Simulation summary

Crystal & Space group & Case & Theory & Lattice thermal conductivity along [001] at 900 K obtained by solving the BTE with r2SCAN force constants [W/mK] \\
\hline
BeSnAsP & Cc & temperature: 900 & r2SCAN meta-GGA & 7.12 \\